| Compound | System | Functional | Remark | TS bond length r(Zn–O), longest of 3 bonds broken in the reaction [angstrom] | Minimum possible magnitude of the imaginary frequency at the saddle point [1/cm] |
|---|---|---|---|---|---|
| hydroxylated wurtzite ZnO(0001) with 5.6×10¹⁴ cm⁻² bridging OH groups | reaction OH* + EtOH → OEt* + H2O (surface group's replacement), 1.08 nm² cell | r²SCAN+rVV10 | the polar slab has an unscreened field; the saddle covers only a later part of the step | 3.95 | 64 |